{"formula": "amorphous phase of In-Ga-Zn-O with 10:1:1 cation stoichiometry", "case": "In atom (bonded to 5 O; 3.31 Å from the defect) at an O vacancy holding one H (charge +1; as H on metal; the missing O was bonded to 3 In and 1 Zn; nearest metals In at 2.1 Å, In at 2.2 Å, Zn at 2.4 Å, In at 2.8 Å and In at 3.4 Å)", "xc": "r2SCAN", "remark": "not checked against measurements; a learned potential made the glass; without the cell's charged background, about 0.2 eV higher per unit of positive charge; with the core hole its sign may differ", "initial-state contribution to the In 1s binding energy shift from the average over In atoms in the defect-free film [eV]": 0.06, "In 1s BE shift (initial state only, same atom, defective minus pristine) [eV]": 0.24}
{"formula": "amorphous In-Ga-Zn oxide (In:Ga:Zn = 3:1:1)", "case": "In atom (bonded to 5 O and 1 H; to 6 O without the defect; 2.01 Å from the defect) at an O vacancy holding one H (charge -1; as H on metal; the missing O was bonded to 2 In and 1 Zn; nearest metals In at 1.6 Å, In at 2.1 Å, In at 2.2 Å, Zn at 2.6 Å and Zn at 3.1 Å)", "xc": "r2SCAN", "remark": "not checked against measurements; a learned potential made the glass; it may ionize in a larger cell; metals trap two of the electrons, and in HSE06 such forms are almost never as stable as charge +1; without the cell's charged background, about 0.2 eV higher per unit of positive charge; with the core hole its sign may differ", "initial-state contribution to the In 1s binding energy shift from the average over In atoms in the defect-free film [eV]": 0.29, "In 1s BE shift (initial state only, same atom, defective minus pristine) [eV]": 0.83}
{"formula": "indium gallium oxide (amorphous, 1 In per 1 Ga)", "case": "In atom (bonded to 6 O; to 5 O without the defect; 2.97 Å from the defect) at an O vacancy holding two H (charge +2; as one H on metal and a hydroxyl; the missing O was bonded to 1 In and 2 Ga; nearest metals In at 2.0 Å, Ga at 2.2 Å, Ga at 2.2 Å, Ga at 3.2 Å and In at 3.3 Å)", "xc": "r2SCAN", "remark": "not checked against measurements; a learned potential made the glass; the structure isn't a minimum in HSE06; without the cell's charged background, about 0.2 eV higher per unit of positive charge; with the core hole its sign may differ", "initial-state contribution to the In 1s binding energy shift from the average over In atoms in the defect-free film [eV]": 0.13, "In 1s BE shift (initial state only, same atom, defective minus pristine) [eV]": -0.11}
{"formula": "low-density a-InGaZnO4 (ρ = 4.75 g/cm³)", "case": "In atom (bonded to 3 O and 1 H; to 4 O without the defect; 1.96 Å from the defect) at an O vacancy holding one H (charge -1; as H on metal; the missing O was bonded to 2 In and 1 Ga; nearest metals Ga at 1.9 Å, In at 2.0 Å, In at 3.1 Å, Zn at 3.1 Å and In at 3.8 Å)", "xc": "r2SCAN", "remark": "not checked against measurements; a learned potential made the glass; it may ionize in a larger cell; metals trap two of the electrons, and in HSE06 such forms are almost never as stable as charge +1; without the cell's charged background, about 0.2 eV higher per unit of positive charge; with the core hole its sign may differ", "initial-state contribution to the In 1s binding energy shift from the average over In atoms in the defect-free film [eV]": 0.49, "In 1s BE shift (initial state only, same atom, defective minus pristine) [eV]": 0.57}
{"formula": "amorphous In-Ga-Zn oxide (In:Ga:Zn = 2:1:1)", "case": "In atom (with a share of the trapped electrons; neighbours O at 2.10, 2.18, 2.35 and 2.52 Å; nearest metal Ga at 2.77 Å; 2.86 Å from the defect) at interstitial H (charge -1; as a hydroxyl; nearest metals Ga at 2.4 Å, Zn at 2.6 Å, Ga at 2.6 Å, Ga at 2.6 Å and In at 2.9 Å)", "xc": "r2SCAN", "remark": "not checked against measurements; a learned potential made the glass; the structure isn't a minimum in HSE06; metals trap two of the electrons, and in HSE06 such forms are almost never as stable as charge +1; includes a lasting rearrangement of the glass; without the cell's charged background, about 0.2 eV higher per unit of positive charge; with the core hole its sign may differ", "initial-state contribution to the In 1s binding energy shift from the average over In atoms in the defect-free film [eV]": 0.70, "In 1s BE shift (initial state only, same atom, defective minus pristine) [eV]": 0.46}
{"formula": "amorphous phase of In-Ga-Zn-O with 5:1:6 cation stoichiometry", "case": "In atom (bonded to 5 O and 1 H; to 5 O without the defect; 1.96 Å from the defect) at interstitial H (charge -1; as H on metal; nearest metals Zn at 1.7 Å, In at 2.0 Å, In at 2.8 Å, In at 3.0 Å and Zn at 3.1 Å)", "xc": "r2SCAN", "remark": "not checked against measurements; a learned potential made the glass; usually not the lowest form at this charge; without the cell's charged background, about 0.2 eV higher per unit of positive charge; with the core hole its sign may differ", "initial-state contribution to the In 1s binding energy shift from the average over In atoms in the defect-free film [eV]": 0.11, "In 1s BE shift (initial state only, same atom, defective minus pristine) [eV]": -0.04}
{"formula": "In2O3 in the amorphous state", "case": "In atom (bonded to 6 O; 3.86 Å from the defect) at an O vacancy (charge +2; the missing O was bonded to 3 In; nearest metals In at 2.4 Å, In at 2.6 Å, In at 2.8 Å, In at 3.8 Å and In at 3.9 Å)", "xc": "r2SCAN", "remark": "not checked against measurements; a learned potential made the glass; without the cell's charged background, about 0.2 eV higher per unit of positive charge; with the core hole its sign may differ", "initial-state contribution to the In 1s binding energy shift from the average over In atoms in the defect-free film [eV]": -0.24, "In 1s BE shift (initial state only, same atom, defective minus pristine) [eV]": -0.21}
{"formula": "amorphous In-Ga oxide (In:Ga = 3:1)", "case": "In atom (bonded to 6 O; 2.96 Å from the defect) at interstitial H (charge +1; as a hydroxyl; nearest metals Ga at 2.3 Å, In at 2.6 Å, In at 2.8 Å, In at 3.0 Å and In at 3.0 Å)", "xc": "r2SCAN", "remark": "not checked against measurements; a learned potential made the glass; without the cell's charged background, about 0.2 eV higher per unit of positive charge; with the core hole its sign may differ", "initial-state contribution to the In 1s binding energy shift from the average over In atoms in the defect-free film [eV]": -0.56, "In 1s BE shift (initial state only, same atom, defective minus pristine) [eV]": 0.23}